compound & functional & nearest surface N distance from adsorbate Mo [Å] & minimum Mo(ads)-Mo(surf) bond distance [Å] & nearest surface Mo distance from adsorbate N [Å] & longest C-C bond length in the adsorbate [Å] & maximum Mo–N bond distance in the adsorbate [Å] & maximum C–N bond distance in the adsorbate [Å] \\
\hline
Mo((CH3)3CN)(N(CH3)2)2 adsorbed on Mo/N-terminated β-Mo2N(001) & rev-vdW-DF2 & 1.98 & 2.55 & 2.19 & 1.54 & 2.17 & 1.49 \\